Calculated properties

r2SCAN meta-GGA run on monoclinic zirconium oxide (P21/c, #14), Pb_Zr defect (remark: this charge state isn't settled) finished: nearest-neighbour Pb–O distance, charge state +2 = 2.09 Å, Δr(Pb) from the lattice site, q = +2 = 0.20 Å
RPBE ΔSCF on r2SCAN+rVV10 geometries run on p(2×1)-O/Mo(110) (0.5 ML, threefold hollow), O atom (bonded to C, and to 2 Mo of the surface) of intact adsorbed benzaldehyde, 0.89 nm⁻² coverage (remark: not checked against measurements) finished: core-level O 1s binding-energy shift (relative to O bonded to C in gaseous benzaldehyde, after adding the adsorbate-free surface's work function) = -1.50 eV
vdW-DF2 run on AlH3(NMe3) adsorbed on bare NiAl(110), molecularly adsorbed at 1.08 per nm² finished: closest bonding distance of adsorbate H to surface Ni = 1.61 Å
rev-vdW-DF2 run on SiCl3F adsorbed on the Si-terminated (10-11) surface of hexagonal MoSi2 finished: d_F–Si of the adsorbed species = 1.59 Å, longest intra-adsorbate Si-Cl bond length = 2.04 Å
HSE06 on r2SCAN geometries run on In-Ga-Zn oxide (amorphous, 3:1:2 metal atomic ratio), O atom (bonded to 2 In and 1 Zn; to 3 In and 1 Zn without the defect; 2.50 Å from the defect) at an O vacancy holding one H (charge +1; as H on metal; the missing O was bonded to 3 In; nearest metals In at 2.1 Å, In at 2.2 Å, In at 2.6 Å, Zn at 3.3 Å and Zn at 3.5 Å) (remark: such values missed their lab check; a learned potential made the glass) finished: ¹⁷O quadrupole coupling C_Q (eQV_zz/h) = 6.01 MHz
HSE06 hybrid DFT run on monoclinic HfO2 (P21/c), interstitial N, net spin 0 μB at charge -1 and 1 μB at charge -2 (remark: one charge is never the lowest (negative U); from an extrapolated curve; such values missed their lab check) finished: Franck–Condon relaxation energy in charge state -2 after a vertical transition from charge state -1 = 3.59 eV
HSE06 hybrid DFT run on α-aluminium oxide (R-3c, #167), Si_Al defect, charge state +1 finished: on-site force constant of Si along the softest direction = 27.6 eV/Å², middle eigenvalue of the on-site force-constant matrix of Si = 30.1 eV/Å², on-site IFC of Si (stiffest axis) = 30.1 eV/Å²
ωB97M-V//ωB97X-D3(BJ) run on the gas-phase dissociative electron attachment e⁻ + ZnMe(NHMe) → Zn(NHMe)⁻ + CH3 (remark: not checked against measurements) finished: thermochemical threshold at 0 K = 2.02 eV
r2SCAN + Boltzmann transport with a constant mean free path run on CoSn-type RhPb, r2SCAN lattice parameters and atomic positions (remark: not checked against measurements) finished: orbital contribution to the transverse MR ratio (3-axis avg., B·λ = 100 T·nm) = 0.71 %, orbital contribution to the transverse MR ratio (3-axis avg., B·λ = 1000 T·nm) = 23 %, longitudinal Lorentz-force magnetoresistance Δρ/ρ0 (three-axis mean, B × mean free path = 100 T nm) = 0.36 %, longitudinal Lorentz-force magnetoresistance Δρ/ρ0 (three-axis mean, B × mean free path = 1000 T nm) = 11 %
binary-encounter-Bethe (BEB) theory on Hartree-Fock orbitals with an ωB97M-V threshold run on gaseous InMe2(CH2Ph), name: (benzyl)dimethylindium (remark: not checked against measurements) finished: total ionisation cross section σ_ion for 8 eV electrons = 0.0678 Å², total ionisation cross section σ_ion for 10 eV electrons = 0.756 Å², total ionisation cross section σ_ion for 12 eV electrons = 2.05 Å², total ionisation cross section σ_ion for 15 eV electrons = 4.37 Å², total ionisation cross section σ_ion for 20 eV electrons = 9.77 Å², total ionisation cross section σ_ion for 30 eV electrons = 17.4 Å²
HSE06 on r2SCAN geometries run on In-Ga-Zn oxide (amorphous, 2:1:2 metal atomic ratio), O atom (bonded to 1 In, 1 Ga and 1 Zn at 1.83 to 2.13 Å), pristine, quenched model 2 (remark: such values missed their lab check; a learned potential made the glass) finished: ¹⁷O quadrupole coupling C_Q (eQV_zz/h) = 5.14 MHz
r2SCAN meta-GGA run on In-Ga-Zn oxide (amorphous, 1:1:4 metal atomic ratio), O atom (bonded to 1 Ga and 2 Zn; 3.57 Å from the defect) at interstitial H (charge -1; as a hydroxyl; nearest metals Zn at 2.4 Å, Zn at 2.6 Å, Zn at 2.6 Å, Ga at 2.7 Å and In at 2.7 Å) (remark: such values missed their lab check; a learned potential made the glass; the structure isn't a minimum in HSE06; it may ionize in a larger cell; metals trap two of the electrons, and in HSE06 such forms are almost never as stable as charge +1) finished: ¹⁷O quadrupole coupling C_Q (eQV_zz/h) = 4.91 MHz, quadrupolar asymmetry parameter ηQ = 0.79